First-principles data

Q: What does r²SCAN give for aluminum impurity on the Si site at the C49 TiSi2(131)/Si(111) interface (impurity sheet density 1.3×10¹⁴ cm⁻²) (remark: an idealized interface; this method failed its lab check)?
A: The electron barrier is 0.61 eV and the hole barrier is 0.17 eV.

Task: estimate the r2SCAN+rVV10 with HSE06 band edges result for YScO3 (110) with a Nb2GaC (0001) overlayer (remark: this method failed a lab check: a barrier's change between two metals on one substrate).
Answer: electron barrier 1.79 eV and hole barrier 4.51 eV

Task: estimate the r2SCAN+rVV10 with HSE06 band edges result for monolayer ZrSe2 on TaN(110) (remark: this method failed a lab check: a barrier's change between two contacts, against spectra).
Answer: electron barrier 0.271 eV and hole barrier 0.771 eV

Q: What does r2SCAN with HSE06 band edges give for a film of ScPd3 on GaN (0001) (remark: this method failed its lab check)?
A: The electron barrier is 1.76 eV and the hole barrier is 1.40 eV.

Task: estimate the r²SCAN result for La_Ni at the NiSi0.5Ge0.5(10-1)/Si0.5Ge0.5(111) interface (impurity sheet density 1.88×10¹⁴ cm⁻²) (remark: another sort of site lies lower; a lone dopant may differ; an idealized interface; this method failed its lab check).
Answer: electron barrier 0.37 eV and hole barrier 0.23 eV

Q: What does r2SCAN with HSE06 band edges give for YSi on Si(110), with segregated Zn (remark: this method failed its lab check)?
A: The electron barrier is 0.49 eV and the hole barrier is 0.63 eV.

Q: What does r2SCAN+rVV10 with HSE06 band edges give for Co (0001) deposited on YAlO3 (100)?
A: The electron barrier is 3.21 eV.

Task: estimate the HSE06 result for TiN(001)/In0.5Ga0.5As(001) heterojunction with S replacing As at the interface (impurity sheet density 1.44×10¹⁴ cm⁻²) (remark: the Fermi level reaches a band edge; an idealized interface; the same calculation in r2SCAN failed its lab check on Si and Ge).
Answer: electron barrier -0.05 eV and hole barrier 0.68 eV

Q: What does r2SCAN with HSE06 band edges give for a film of ScPd on 4H-SiC (0001) (remark: this method failed its lab check)?
A: The electron barrier is 1.22 eV and the hole barrier is 1.91 eV.

Task: estimate the r2SCAN with HSE06 band edges result for Sr on InGaP2(001) (remark: this method failed a lab check: a barrier's change between two contacts on one III–V crystal; this method failed a lab check: a barrier's change between two nitrides or other such compounds on Si or Ge).
Answer: electron barrier 0.84 eV and hole barrier 0.89 eV

Q: What does r2SCAN+rVV10 with HSE06 band edges give for Sr3P2O8 (0001) with a ScNi2 (111) overlayer (remark: this method failed a lab check: a barrier's change between two metals on one substrate)?
A: The electron barrier is 1.83 eV and the hole barrier is 5.70 eV.

Task: estimate the r2SCAN with HSE06 band edges result for a film of EuSi2 on Ge (111).
Answer: electron barrier 0.68 eV and hole barrier -0.03 eV

Q: What does r2SCAN+rVV10 with HSE06 band edges give for Fm-3m NbN(100) on Fd-3m Si(100) (remark: this method failed a lab check: a barrier's change between two metals on one substrate)?
A: The electron barrier is 1.03 eV and the hole barrier is 0.09 eV.

Q: What does r2SCAN+rVV10 with HSE06 band edges give for La2O2S (0001) with a Zr2Ni (211) overlayer (remark: this method failed a lab check: a barrier's change between two metals on one substrate)?
A: The electron barrier is 0.65 eV and the hole barrier is 3.44 eV.

Q: What does r2SCAN with HSE06 band edges give for a film of Lu on AlP (001) (remark: this method failed a lab check: a barrier's change between two contacts on one III–V crystal; this method failed a lab check: a barrier's change between two nitrides or other such compounds on Si or Ge)?
A: The electron barrier is 0.41 eV and the hole barrier is 1.85 eV.

Q: What does r2SCAN+rVV10 with HSE06 band edges give for CdCN2 (01-12) with a Ti3Ge (110) overlayer (remark: this method failed a lab check: a barrier's change between two metals on one substrate)?
A: The electron barrier is 1.55 eV and the hole barrier is 2.05 eV.

Task: estimate the r2SCAN+rVV10 with HSE06 band edges result for Re(0001) on Al2O3(100) (β-gallia structure).
Answer: electron barrier 2.60 eV

Task: estimate the r2SCAN+rVV10 with HSE06 band edges result for Gd3GaO6 (110) with an Al (111) overlayer (remark: this method failed a lab check: a barrier's change between two metals on one substrate; 4f levels left out).
Answer: electron barrier 1.13 eV and hole barrier 4.20 eV

Q: What does r2SCAN+rVV10 with HSE06 band edges give for TiAl(101) on LiCl(110) (rock salt structure)?
A: The electron barrier is 2.80 eV.

Task: estimate the r2SCAN with HSE06 band edges result for TiH2 on AlGaN2(000-1) (remark: this method failed its lab check).
Answer: electron barrier 2.27 eV and hole barrier 1.91 eV

Q: What does r2SCAN+rVV10 with HSE06 band edges give for Y2SiO5 (20-1) with a Sn (101) overlayer (remark: this method failed a lab check: a barrier's change between two metals on one substrate)?
A: The electron barrier is 2.17 eV and the hole barrier is 4.39 eV.

Q: What does r2SCAN with HSE06 band edges give for a film of ZrGe2 on CdSe (0001) (remark: this method failed a lab check: a barrier's change between two contacts on one III–V crystal; this method failed a lab check: a barrier's change between two nitrides or other such compounds on Si or Ge)?
A: The electron barrier is -0.62 eV and the hole barrier is 2.04 eV.

Q: What does r2SCAN with HSE06 band edges give for a film of CaGe on 3C-SiC (001) (remark: this method failed its lab check)?
A: The electron barrier is 0.57 eV and the hole barrier is 1.65 eV.

Q: What does r2SCAN with HSE06 band edges give for Y3Ge5 on CdSe(000-1) (remark: this method failed a lab check: a barrier's change between two contacts on one III–V crystal; this method failed a lab check: a barrier's change between two nitrides or other such compounds on Si or Ge)?
A: The electron barrier is -0.04 eV and the hole barrier is 1.46 eV.